Calculated properties

* Zr3N2 [Immm]: PET-OMat-S (machine-learned potential) shear modulus (Hill average) 98.17 GPa, Young's modulus (Hill average) 248.0 GPa, Poisson's ratio (Hill average) 0.263, longitudinal speed of sound in a polycrystal 6.702 km/s, transverse speed of sound in a polycrystal 3.800 km/s, elastic Debye temperature 513.1 K